First-principles data

formula & space group & case & theory & remark & κ$_{lat}$(200 K) [W m-1 K-1] & κ$_{lat}$(400 K) [W m-1 K-1] & κ$_{lat}$(600 K) [W m-1 K-1] \\
\hline
3C-silicon carbide & F-43m & $\mathrm{H_{C}}$, q = +1, H relaxed off-site to a vacancy–interstitial-like geometry, no electron–phonon scattering, defect density 1e20 cm⁻³ & HSE06 (partly with r²SCAN force constants) + T-matrix and Boltzmann transport & the same calculation in r2SCAN missed its lab check on dopants that give free carriers; the defect's scattering is probably a little low; may not be converged in the phonon mesh; from a small supercell, whose images affect the defect strongly & 242 & 153 & 115 \\